SrClBr (R-3m, no. 166) ((11-20) plane strained biaxially by +1%, remaining dimensions unchanged) was studied in LDA, where its calculated band gap equals 4.44 eV. Within r²SCAN, Rb4AuCl3 (Cmmm, no. 65) is found to have a volume of 37.6 Å³/atom. Within r²SCAN, La2CuAgGe2 (P-6m2, no. 187) is found to have a density of states within about 0.2 eV of the Fermi level of 0.253 states/eV per atom, a Drude plasma energy (mean over directions) of 1.870 eV, a Drude plasma energy (in the basal plane) of 2.204 eV, a Drude plasma energy (along c) of 0.877 eV, a resistivity times mean free path, ρλ (mean over directions) of 72.11 10⁻¹⁶ Ω m² and a resistivity times mean free path, ρλ (in the basal plane) of 54.19 10⁻¹⁶ Ω m². Within PET-MAD-S 1.6+D3(BJ) (machine-learned potential), In3Ga2Al2P7 (I-4m2, no. 119) is found to have a bulk modulus of 75 GPa. orthorhombic lanthanum lutetium oxide was studied in HSE06, where its calculated band gap equals 6.36 eV. As measured, LaLuO3 (Pnma) has an optical gap of 5.6 eV (perovskite). TiGe (P4/mmm, no. 123) was studied in OFR2, where its density of states within about 0.2 eV of the Fermi level equals 0.726 states/eV per atom. Sr6Si2N (Fm-3m, no. 225) was studied in r2SCAN-L, where its volume equals 30.2 Å³/atom. ZrAgIn (F-43m) was studied in MACE-MPA-0 (machine-learned potential), where its formation energy equals 0.00 eV/atom. Within HSE06, BePbCd2S4 (I-42m) is found to have a calculated band gap of 1.72 eV. Within GFN1-xTB (tight binding), silicon carbide (SiC) (Imm2, no. 44) (biaxially strained by +1.5% in the (010) plane) is found to have an energy relative to the unstrained cell of 6.611 meV/atom and a mean in-plane stress, positive in tension of 5.956 GPa. TaTiWSi6 (Fmm2, no. 42) was studied in rSCAN, where its volume equals 14.0 Å³/atom. Within GGA-PBEsol, Ca2IrH5 (I4mm, no. 107) is found to have a bulk modulus of 55 GPa.